With PBEsol, we obtain for ordered Si0.5Sn0.5 (Fm-3m) a bulk modulus of 75 GPa.
Calculations on In4Se3S (P-3m1) (P-3m1 order with 17% unlike pairs) with PET-OMAD-S+D3(BJ) (machine-learned potential) yield a bulk modulus of 36 GPa.
Calculations on Sn2Sc2Se5 (tin scandium selenide) (Cm) with PET-OMat-S (machine-learned potential) yield a bulk modulus of 41 GPa.
Calculations on LiAgCu intermetallic (Imma) with PBEsol yield a bulk modulus of 79 GPa.
Calculations on GaAl6As6P (R3m) with MACE-MPA-0 (machine-learned potential) yield a bulk modulus of 84 GPa.
Calculations on Sc2Se2Te (R3m) with LDA yield a bulk modulus of 36 GPa.
Calculations on Fe2Co4InGe (iron cobalt indium germanide) (R-3m) with SevenNet-0 (machine-learned potential) yield a bulk modulus of 208 GPa.
Calculations on InAs (P63/mmc) with PET-MAD-S 1.6 (machine-learned potential) yield a bulk modulus of 67 GPa. Experimentally, InAs (zincblende, F-43m) has a bulk modulus of 60 GPa.